Calculated properties

When Na-doped monoclinic HfO₂ (P21/c) with Na on 6.25% of cation sites and charge-compensating vacancies on 4.69% of O sites (stress-free, Hf₃₀Na₂O₆₁ SQS supercell, one configuration) is calculated with r2SCAN+rVV10, the mean Bader charge of Na is 0.87 e, the mean Bader charge of Hf is 2.71 e and the mean Bader charge of O is -1.36 e.